Calculated properties

Calculations on a neutral H interstitial in Bi2Sb2Se3Te3 [Cm, No. 8] (pure-element reservoirs, 30-atom supercell) with PBE+D3(BJ) yield an energy of formation of 1.20 eV. Calculations on a neutral Ta monovacancy in Ba2AlTaO6 [P4/mmm, No. 123] (pure-element reservoirs, 40-atom supercell) with r2SCAN yield an energy of formation of 16.21 eV.